Calculated properties

## cubic CdSe (cadmium selenide) in Fm-3m
HSE06 results
computed energy gap: 0.35 eV
measured: CdSe (hexagonal, P63mc): band gap = 1.8 eV

## Ni3Au2Sn2 in R-3m
r²SCAN results
incompressibility: 143 GPa